According to r2SCAN+rVV10, GePo (P213) has a G of 23 GPa and a Young's modulus E of 56 GPa.
At the r²SCAN level, PrCuAl (P-62m, no. 189) shows a G of 30 GPa and a Young's modulus E of 80 GPa.
According to r²SCAN, zeta-Fe2N-type divanadium carbide has a G of 125 GPa and a Young's modulus E of 323 GPa.
According to r²SCAN, BiMgAlS4 (P4/nnc) has a G of 12 GPa and a Young's modulus E of 32 GPa.